Calculated properties

## Cd2 Rh1 (I4/mmm, tetragonal)
DFT (r2SCAN) results
net magnetic moment μ: 0.00 μB per atom

## CsV3O6(SeO3)(TeO3) (P63)
DFT-PBEsol results
net magnetic moment μ: 0.00 μB per atom

## B7 Ru5 (P-6m2, hexagonal)
DFT (r2SCAN) results
net magnetic moment μ: 0.00 μB per atom

## As1 O3 Sb1 (Cc, monoclinic)
rev-vdW-DF2 results
net magnetic moment μ: 0.00 μB per atom

## Ba1 N2 V1 (Cmce, orthorhombic)
DFT (r2SCAN) results
net magnetic moment μ: 0.00 μB per atom

## Ca1 Pb2 Sn1 (P4/mmm, tetragonal)
DFT (r2SCAN) results
net magnetic moment μ: 0.00 μB per atom

## Ba1 K1 O6 Ta2 (Fm-3m, cubic)
DFT (r2SCAN) results
net magnetic moment μ: 0.00 μB per atom

## B2 Co2 U1 (I4/mmm, tetragonal)
DFT (r2SCAN) results
net magnetic moment μ: 0.00 μB per atom